Calculated properties

| compound | symmetry | system | theory | remark | result | experiment |
|---|---|---|---|---|---|---|
| TiFeIrAl | F-43m | - | r2SCAN | - | total magnetic moment per atom 0.00 μB/atom | - |
| Cs6PdGe2S8 | P-1 | - | HSE06 | - | calculated energy band gap 2.94 eV | - |
| NiPt2In6 | I4/mmm | - | r2SCAN, for the best-conducting or the mean polarisation | - | energy of the first plasmon for the polarisation of highest conductivity or averaged over polarisations 12.81 eV | - |
| KMoO3 | Pm-3m | - | r2SCAN+rVV10 | - | majority-minus-minority spin polarisation of the current 3 %; root-mean-square Fermi speed ⟨v_F²⟩^(1/2) 7.55 10⁵ m/s; smallest principal plasma frequency 5.14 eV; bulk resistivity times mean free path, ρ_0λ 14.0 10⁻¹⁶ Ω m²; resistivity–mean free path product along the most favorable axis 14.0 10⁻¹⁶ Ω m²; resistivity–mean free path product along the least favorable axis 14.0 10⁻¹⁶ Ω m² | - |
| Hf2(CN2)F6 | P4/mbm | - | r2SCAN | - | ΔH_f -2.96 eV atom⁻¹ | - |
| Tl2CaTe2 | R-3m | (0001) surface | r2SCAN | - | ionization potential (IP) 3.59 eV | - |
| CuTaO3 | C2/m | temperature: 300, mass of: Cu, mass: 254.0 | Boltzmann equation in PET-MAD, on a structure that the potential relaxed and DFT didn't, with Cu's mass set to 254 | - | MLIP-BTE ⟨κ_l⟩ at 300 K with one element assigned a different mass 2.26 W/mK; κ_L along the highest-κ_L direction with one element's mass modified (BTE, MLIP, 300 K) 3.67 W/mK; lattice thermal conductivity along the least conductive direction at 300 K (BTE, machine-learned potential, atomic mass of one element changed) 1.37 W/mK; ratio of κ_ph along the most conductive direction to that along the least conductive at 300 K with one element assigned a different mass (Boltzmann transport, ML force field) 2.67; average isotopically pure lattice thermal conductivity at 300 K (BTE, machine-learning potential, atomic mass of one element changed) 2.29 W/mK; average phonon linewidth-to-frequency ratio at 300 K from the Boltzmann transport equation using a machine-learned potential with the mass of one element altered 2.90 % | - |
| NiCrTiS4 | Imma | - | r2SCAN | - | bulk modulus K 88 GPa | - |
| Th4C3As | R-3m | spin-orbit: if heavy | the bands' velocities (r2SCAN, with PBEsol's spin-orbit correction) | - | Drude plasma frequency from r2SCAN, SOC-corrected where applicable 2.67 eV | - |
| FeVO4 | C2/m | - | HSE06, on the structure from r2SCAN+U | - | electronic part of the relative permittivity (ε_el) 5.52 | - |
| PdAu2Te6 | P-31m | - | r2SCAN+rVV10 | - | majority-minus-minority spin polarisation of the current 0.00 %; root-mean-square Fermi speed ⟨v_F²⟩^(1/2) 8.64 10⁵ m/s; smallest principal plasma frequency 5.93 eV; bulk resistivity times mean free path, ρ_0λ 12.2 10⁻¹⁶ Ω m²; resistivity–mean free path product along the most favorable axis 10.7 10⁻¹⁶ Ω m²; resistivity–mean free path product along the least favorable axis 13.0 10⁻¹⁶ Ω m² | - |
| La2Si2As2P3H (1 0 2) | P21 | - | r2SCAN | - | ionization potential (IP) 4.48 eV | - |
| Al5Sb3Te3 | Pmm2 | - | r2SCAN+rVV10 | - | ΔH_f -0.36 eV atom⁻¹ | - |
| zincblende HgSe (1 0 0) | F-43m | - | r2SCAN+rVV10 | - | ionization potential (IP) 5.52 eV | HgSe (F-43m): ionisation energy 5.8 eV (photoelectric threshold) |
| Ge3Te4 (10-14) | R-3m | - | r2SCAN+rVV10 | perhaps lowered by a distortion | specific surface energy 0.38 J/m2 | - |
| alpha-Bi2O2(SeO3) | - | - | r2SCAN+rVV10 | - | ρ_calc 7.61 g/cm³; E_hull (compound itself excluded from the hull) -52 meV per atom; E_coh per atom 4.01 eV atom⁻¹ | - |
| ZnBeTe2 | P-4m2 | - | r2SCAN+rVV10 | - | ρ_calc 5.43 g/cm³; E_hull (compound itself excluded from the hull) 18 meV per atom; E_coh per atom 3.12 eV atom⁻¹ | - |
| VF2 | Pmn21 | temperature: 300 | r2SCAN+U | - | four-phonon contribution to the total scattering rate of heat-carrying phonons at 300 K (BTE, r2SCAN+U) 13.0 %; r2SCAN+U BTE phonon MFP at 50% thermal conductivity accumulation at 300 K 17.8 nm | - |
| HgZnBe2Te4 | Pmm2 | - | r2SCAN+rVV10 | - | total magnetic moment per atom 0.00 μB/atom | - |
| thorianite (ThO2) | - | - | r2SCAN+U | - | ρ_calc 9.98 g/cm³ | density 10 g/cm³ (fluorite, theoretical density) |
| Sr3Rh | C2/m | - | r2SCAN+rVV10 | - | ΔH_f -0.13 eV atom⁻¹ | - |
| Cs3Bi7 | P212121 | - | r2SCAN+rVV10 | - | modulus of rigidity 5 GPa; modulus of elasticity 14 GPa | - |
| Cu2O3 (0 1 1) | Fdd2 | - | r2SCAN+U | - | specific surface energy 0.87 J/m2 | - |
| Pd5TlAs | P4/mmm | (112) surface | r2SCAN | - | E_vac − E_F 4.67 eV | - |